DFT results

Calculations on Ba$_{2}$Ag$_{2}$CoO$_{2}$Se$_{2}$ in I4/mmm, #139 with PBEsol+DMFT yield a largest paramagnetic-state d-shell local moment at long times of 2.684 μ_B and a largest instantaneous d-shell magnetic moment of 2.739 μ_B.